Ga2AgAsSe2 [I-4m2], N_Se defect, defect formation energy minimized over growth conditions / r2SCAN+rVV10 with HSE06 band edges / formation energy ΔEf with the Fermi level at the center of the bandgap 2.63 eV
Ga2ZnGeN4 [I-42m], Al_Ge defect, host decomposition products as atomic reservoirs / r2SCAN with HSE06 band edges (remark: further charges may be stable) / formation energy ΔEf with the Fermi level at the center of the bandgap 1.10 eV
Ge2SeS [Pmc21], V on Ge's site, site 2b at 0.5 0.36 0.25, in the growth that favours it most / r2SCAN+rVV10 with HSE06 band edges (remark: further charges may be stable) / formation energy ΔEf with the Fermi level at the center of the bandgap 1.46 eV
silver phosphide Ag2P3 [C2/m], Se_P defect, Wyckoff 8j, (x, y, z) = (0.17, 0.38, 0.68), defect E_f minimized over growth conditions / r2SCAN with HSE06 band edges / formation energy ΔEf with the Fermi level at the center of the bandgap 1.02 eV
tetragonal magnesium difluoride, V_F defect, defect formation energy minimized over growth conditions / r2SCAN with HSE06 band edges / formation energy ΔEf with the Fermi level at the center of the bandgap -0.68 eV
trirutile magnesium ditantalate, N_O defect, Wyckoff position 4f (0.31, 0.31, 0), growth conditions most favorable for the defect / r2SCAN with HSE06 band edges (remark: further charges may be stable) / formation energy ΔEf with the Fermi level at the center of the bandgap 1.69 eV
LiNbO3-type zinc metagermanate, N_O defect, defect formation energy minimized over growth conditions / r2SCAN with HSE06 band edges / formation energy ΔEf with the Fermi level at the center of the bandgap 2.74 eV
wollastonite (monocalcium silicate) [P-1], Cl_O defect, 2i site at (0.24, 0.63, 0.52), under the growth conditions most favorable for the defect / r2SCAN with HSE06 band edges / formation energy ΔEf with the Fermi level at the center of the bandgap 1.64 eV
orthorhombic indium orthovanadate, v_In defect, defect formation energy minimized over growth conditions / r2SCAN with HSE06 band edges / formation energy ΔEf with the Fermi level at the center of the bandgap 4.57 eV
strontium calcium zinc phosphide SrCaZnP2 [Cmc21], H_i defect, defect formation energy minimized over growth conditions / r2SCAN with HSE06 band edges / formation energy ΔEf with the Fermi level at the center of the bandgap 1.14 eV
potassium lithium aluminum hydride K2LiAlH6 [R-3m], Ba_K defect, Wyckoff 6c, x = 0, y = 0, z = 0.13, at equilibrium with the competing phases the host would decompose into / r2SCAN with HSE06 band edges / formation energy ΔEf with the Fermi level at the center of the bandgap -0.21 eV
bismuth gallium iridium sulfide BiGaIr2S6 [P21/m], Sn_Bi defect, defect formation energy minimized over growth conditions / r2SCAN with HSE06 band edges / formation energy ΔEf with the Fermi level at the center of the bandgap 0.08 eV
barium bismuth indium selenide Ba2BiInSe5 [Cmc21], V_Ba defect, 4a site at x = 0, y = 0.13, z = 0.37, growth conditions giving the lowest defect formation energy / r2SCAN+rVV10 with HSE06 band edges (remark: further charges may be stable) / formation energy ΔEf with the Fermi level at the center of the bandgap 0.99 eV
xenotime-type scandium orthoarsenate, F_O defect, defect formation energy minimized over growth conditions / r2SCAN with HSE06 band edges / formation energy ΔEf with the Fermi level at the center of the bandgap 1.18 eV
Li3AlN2 (lithium aluminum nitride) [Ia-3], Li_i defect, defect formation energy minimized over growth conditions / r2SCAN with HSE06 band edges / formation energy ΔEf with the Fermi level at the center of the bandgap 1.01 eV
cesium thulium zinc telluride CsTmZnTe3 [Cmcm], H_i defect, defect formation energy minimized over growth conditions / r2SCAN+rVV10 with HSE06 band edges (remark: further charges may be stable) / formation energy ΔEf with the Fermi level at the center of the bandgap 1.93 eV